orthorhombic VW (Cmmm, No. 65) was studied in PW91, where its theoretical band gap equals 0.0 eV.

rhombohedral LaCr₂BO₆ (R32, No. 155) was studied in MACE-MPA-0 (machine-learned potential) (remark: not the ground state), where its bulk modulus equals 150 GPa.

monoclinic Ca₂VNbO₆ (P2₁/m, No. 11) was studied in PBE+U, where its volume equals 12 Å³ per atom.

hexagonal ZrSSe (P6̄m2, No. 187) was studied in GFN1-xTB (tight binding) (remark: doubtful: it relaxed to a cell whose proportions differ from the given one's by over 8%), where its density of states within about 0.2 eV of the Fermi level equals 0.276 states/eV per atom.

Within optB88-vdW, Zr4Al2CN (P-3m1) is found to have a density of states within about 0.2 eV of the Fermi level of 0.376 states/eV per atom.

Within PET-OMAD-S (machine-learned potential), an ultrathin sheet of ordered Mg₀.₅Cd₀.₅Cl₂ (+0.75% biaxial strain in its plane) is found to have an energy relative to the unstrained cell of 0.586 meV/atom and a mean in-plane stress, positive in tension of 0.308 N/m.

cubic MnCo₃ (Pm3̄m, No. 221) was studied in optB88-vdW (remark: doubtful), where its volume equals 10 Å³ per atom.

KCuVN2 (P-4m2) (-0.5% biaxial strain in the (001) plane) was studied in PBEsol (remark: doubtful), where its net magnetic moment equals 0.1 μB per atom.